First-principles data

Formula & Case & Method & Remark & Result \\
\hline
bare Ta(110) surface & N atom (in C6H18HfN3; bonded to 2 C and Hf, and to Ta of the surface; one of 2 alike) of the adsorbed product of the step Hf(NMe2)4 → Hf(NMe2)3* + NMe2*, coverage 0.81 per nm² & r2SCAN+rVV10 & the product may have lower forms & interatomic distance between bonded N and C atoms 1.48 Å; interatomic distance between bonded N and Hf atoms 2.16 Å; distance from adsorbate N to the bonded surface Ta atom 2.30 Å; vertical offset Δz from the highest non-H atom of the pre-adsorption surface 2.6 Å \\
hydroxylated w-ZnO(0001) with a bridging OH coverage of 5.6 nm⁻² & N atom (bonded to 2 C, and to Zn of the surface) of intact adsorbed pyridine, coverage 0.92 per nm² & r2SCAN+rVV10 & the slab has an unscreened polarization field; a bond of the surface opens & interatomic distance between bonded N and C atoms 1.34 Å; distance from adsorbate N to the bonded surface Zn atom 2.12 Å; vertical offset Δz from the highest non-H atom of the pre-adsorption surface 0.7 Å \\
amorphous InGaZnO4 with 6.9 OH per nm² & N atom (in C4H13N2OTi; bonded to 2 C and Ti, and to Ga of the surface) of the adsorbed product of the step O-Ti(NMe2)3* + H2O → O-Ti(NMe2)2(OH)* + HNMe2 (earlier: Ti(NMe2)4 binds at O-H and loses NMe2 as HNMe2), coverage 0.86 per nm² & r2SCAN+rVV10 & one small patch, and a learned potential made the glass; the surface is metastable, as it has a lower form; the product may have lower forms & interatomic distance between bonded N and C atoms 1.47 Å; interatomic distance between bonded N and Ti atoms 2.19 Å; distance from adsorbate N to the bonded surface Ga atom 1.95 Å; vertical offset Δz from the highest non-H atom of the pre-adsorption surface 0.7 Å \\